Computed values

Crystal, Space group, System, Theory, Remark, Result
clean C54-TiSi2(001), -, "Cl atom (bonded to Si) of intact adsorbed SiH3Cl, adsorbed at a surface density of 0.64 × 10¹⁴ per cm²", r²SCAN+rVV10, "the thin slab distorts; the surface is metastable, as it has a lower form; at best metastable, as a reacted form is lower", bond length d(Cl-Si) 2.12 angstrom; z − z(top heavy atom of the adsorbate-free surface) 3.3 angstrom
c-elemental silicon, -, "Te substitutional next to a Sn substitutional (Te_Si–Sn_Si), charge +1, spin 1/2, about C3v symmetry, nucleus: Si with 4 Si at 2.35 to 2.36 Å, 4.47 Å from the atom with the most spin, mean of 3 alike", PBEsol on HSE06 geometries, probably depends on the cell's size, local spin population from Voronoi analysis 0.003 electrons
a free-standing (001) film of 6 cation layers cut from polar orthorhombic (Pca21) ZrO2, -, "polar axis c, 1×2 cell, with 2 × (OH⁻ added on the positive face and H⁺ added on the negative face), doped with 1 Al for Zr and 1 F for O per 53 Å² cell, dopants in the outermost cation layer at the polarization's positive face", r²SCAN on r²SCAN+rVV10 geometries, the same calculation in r2SCAN+rVV10 missed its lab check; includes a rearrangement of a face with the dopants in the middle, energy of segregation from the centre of the film (negative if exothermic) -0.919 eV per Al
reaction Rh(CH2CHCHCH2)(Cp)* + O* → Rh(Cp)* + CH2CHCH(CH2)O* on Rh(100), -, -, optB88-vdW//rev-vdW-DF2, "this method puts whole depositions too far uphill; an adsorbate's ring lies on the surface, and has nearly left its metal", "energy change of the surface reaction, each species adsorbed on its own 0.13 eV"
gaseous LuBr3, -, name: lutetium tribromide, binary-encounter-Bethe (BEB) theory on G0W0 levels//ωB97X-D3(BJ), not checked against measurements, electron-impact TICS at 100 eV 15.8 Å²; electron-impact TICS at 200 eV 12.3 Å²; electron-impact TICS at 500 eV 7.41 Å²; electron-impact TICS at 1000 eV 4.70 Å²
cubic diamond (carbon), -, "Sn substitutional next to a Be substitutional (Sn_C–Be_C), charge -1, spin 1/2, about C3v symmetry, nucleus: Sn with 6 C at 1.93 to 2.46 Å and 1 Be at 1.96 Å, part of the defect, 1.96 Å from the atom with the most spin", PBEsol on HSE06 geometries, the isotropic part lacks core polarization, isotropic ¹¹⁹Sn hyperfine coupling constant A_iso -5522 MHz; anisotropic ¹¹⁹Sn hyperfine coupling constant b (A∥ = a + 2b) -312 MHz
"bare tetragonal SrTiO3(001), SrO-ended", -, "ordered monolayer of the alcohol C8H18O (R-OH → RO* + H*, R = octyl, H* on a surface anion), 1-molecule cell, 3.3 molecules/nm²", rev-vdW-DF2, not checked against measurements, "ΔE_rxn per molecule (vs uncoated surface + gas, negative if favourable) -1.85 eV; reaction energy per unit area relative to the uncoated surface and gas-phase molecules (negative = favorable) -6.1 eV/nm²"
F on N's site with added H near the interface of Si3N4 on the polar faces of GaN, -, 1.2 Å into the GaN from its (0001) gallium-face interface with Si3N4 (interface 1), r²SCAN, one site in one model; its depth differs with its charge; this method missed its lab check, "length of the N-H bond, charge +3 1.029 angstrom; harmonic N–H stretching wavenumber in charge state +3 3310 cm⁻¹; N-H stretching-mode wavenumber including anharmonicity, charge state +3 3139 cm⁻¹; harmonic N–deuterium stretch wavenumber, q = +3 2419 cm⁻¹; N-D local vibrational mode (LVM) frequency with anharmonic correction, charge state +3 2328 cm⁻¹"
gaseous Ni(EtCp)H, -, name: (ethylcyclopentadienyl)hydridonickel, CCSD(T)//ωB97X-D3(BJ), not checked against measurements; spin-contaminated, adiabatic ionisation potential (AIP) 7.46 eV
titanium monocarbide (TiC), "Fm-3m, cubic", "vacancy-assisted Li migration, replacing titanium, with a titanium-site vacancy as its partner", RPBE on r²SCAN geometries, the same calculation in r2SCAN missed its lab check; a lower path may be missing, E_a for diffusion at constant c_v 3.34 eV
Ti(N(CH3)2)2Cl2 adsorbed on Al-terminated γ-TiAl(110) precovered with 3.7 N(CH3)2 per nm², -, 1.37 nm² surface supercell, optB88-vdW//rev-vdW-DF2, the same calculation in rev-vdW-DF2 missed its lab check on clean surfaces; it binds differently on the clean surface, "change in adsorbate binding energy from the clean surface (positive = weakened, negative = strengthened) 1.57 eV"
Zr-site Ge in amorphous Zr41Si11N48, -, mean of the per-site values, PBEsol on r²SCAN geometries, not checked against measurements; a learned potential made the glass; other atoms move most in some hops; sites were chosen for an easy hop of the host's atom, barrier to jump into a neighbouring Zr vacancy 1.09 eV
amorphous 3:1:2 indium-gallium-zinc oxide, -, "In atom (with a share of the trapped electrons; neighbours O at 2.20, 2.26, 2.28, 2.40 and 2.59 Å; nearest metal In at 2.90 Å; 2.02 Å from the defect) at an O vacancy (charge 0; the missing O was bonded to 4 In; nearest metals In at 2.0 Å, In at 2.1 Å, In at 2.2 Å, In at 2.6 Å and Ga at 3.5 Å)", HSE06 ΔSCF on r²SCAN geometries, not checked against measurements; a learned potential made the glass; includes a lasting rearrangement of the glass, In 3d core-level binding energy shift relative to the In average in the defect-free film -0.27 eV
wurtzite gallium(III) nitride, "P6_3mc, hexagonal", "N self-interstitial next to a Fe-for-Ga substitution (N_i–Fe_Ga), Cs-symmetric defect, net charge 0", RPBE at r²SCAN's lattice, -, d(N–N) at the defect 1.332 angstrom
MgO, Fm-3m, "Ni on Mg's site, charge +1, spin 1/2, about D4h symmetry, nucleus: Ni with 6 O at 1.94 to 2.13 Å, part of the defect and with the most spin", DD-PBE0 on HSE06 geometries, not checked against measurements, eQV_zz/h for ⁶¹Ni -43.0 MHz
"indium zinc oxide (amorphous, 2 In per 1 Zn)", -, "O atom (of a hydroxyl; neighbours Zn at 2.05 Å (which has 4 O), In at 2.13 Å (6 O), In at 2.26 Å (5 O); H at 0.983 Å; 0.98 Å from the defect) at interstitial H (charge -1; as a hydroxyl; nearest metals In at 2.4 Å, In at 2.5 Å, Zn at 2.6 Å, In at 2.7 Å and In at 2.8 Å)", r²SCAN ΔSCF, "a learned potential made the glass; it may ionize in a larger cell; metals trap two of the electrons, and in HSE06 such forms are almost never as stable as charge +1; includes a lasting rearrangement of the glass; without the cell's charged background, about 0.2 eV higher per unit of positive charge", O 1s core-level binding energy shift relative to the O average in the defect-free film 1.29 eV